Y₃AlInN₅ (Imm2) / LAK (remark: doubtful: it includes the strain energy of another functional's geometry) / E_mix (ref. Y₃In₂N₅ and Y₃Al₂N₅, both Immm) 4.796 meV per atom